Calculated properties

| compound | case | theory | remark | electron energy at the peak of the ionisation cross section [eV] |
|---|---|---|---|---|
| gaseous SnMe2(tBu) | name: (tert-butyl)dimethyltin | binary-encounter-Bethe (BEB) theory on G0W0 levels//ωB97X-D3(BJ) | not checked against measurements | 66 |
| gaseous GaH2(hmds) | name: (bis(trimethylsilyl)amido)dihydridogallium | binary-encounter-Bethe (BEB) theory on Hartree-Fock orbitals with an ωB97M-V threshold | not checked against measurements | 72 |
| gaseous Si(vinyl)3 | name: trivinylsilicon | binary-encounter-Bethe (BEB) theory on G0W0 levels//ωB97X-D3(BJ) | not checked against measurements | 67 |
| gaseous SiCl2Br2 | name: dibromodichlorosilane | binary-encounter-Bethe (BEB) theory on G0W0 levels//ωB97X-D3(BJ) | not checked against measurements | 65 |
| gaseous SiO(OH)2 | name: dihydroxooxosilicon | binary-encounter-Bethe (BEB) theory on G0W0 levels//ωB97X-D3(BJ) | not checked against measurements | 90 |
| gaseous C6F14 | name: perfluorohexane | binary-encounter-Bethe (BEB) theory on G0W0 levels//ωB97X-D3(BJ) | not checked against measurements | 120 |
| gaseous BMe2 | name: dimethylboron | binary-encounter-Bethe (BEB) theory on G0W0 levels//ωB97X-D3(BJ) | not checked against measurements | 68 |
| gaseous Al(OSiH3) | name: (siloxo)aluminium | binary-encounter-Bethe (BEB) theory on G0W0 levels//ωB97X-D3(BJ) | not checked against measurements | 63 |
| gaseous BMe(NMe2) | name: (dimethylamido)(methyl)boron | binary-encounter-Bethe (BEB) theory on G0W0 levels//ωB97X-D3(BJ) | not checked against measurements | 72 |
| gaseous Ga(CF3)3 | name: tris(trifluoromethyl)gallium | binary-encounter-Bethe (BEB) theory on Hartree-Fock orbitals with an ωB97M-V threshold | not checked against measurements; its ionization threshold is unsure | 124 |
| gaseous c-C4HF7 | name: heptafluorocyclobutane | binary-encounter-Bethe (BEB) theory on G0W0 levels//ωB97X-D3(BJ) | not checked against measurements | 114 |
| gaseous CF3CH2I | name: 1,1,1-trifluoro-2-iodoethane | binary-encounter-Bethe (BEB) theory on G0W0 levels//ωB97X-D3(BJ) | not checked against measurements | 83 |